Compound	Space group	System	Theory	Remark	Result
aluminum bismuth selenide (AlBiSe)	P2$_1$/m, No. 11	uniaxial strain ε = -1.2% along [010]	r2SCAN+D3(BJ)	-	wavenumber of the lowest-lying optical phonon at the Brillouin zone centre (negative if imaginary) 50.11 cm-1
Mg2HgZnTe4	Pmm2	on the lattice of Cd2HgZnTe4	DFT-r2SCAN	without LO-TO splitting	highest phonon wavenumber at q = 0 (without LO–TO splitting) 255 cm-1
Ag-Ni-In compound Ag$_2$Ni$_3$In	R$\bar{3}$m, No. 166	using the Mg$_2$Ni$_3$In cell parameters	DFT-PBEsol	-	electrical resistivity at 300 K 23.9 uOhm cm
Hf$_3$TiCN$_3$	Pmm2, No. 25	-	optB88-vdW	doubtful: the k-mesh, or the interpolation on it, may be too coarse	N(E) within ~0.2 eV of E$_F$ 0.325 states/eV per atom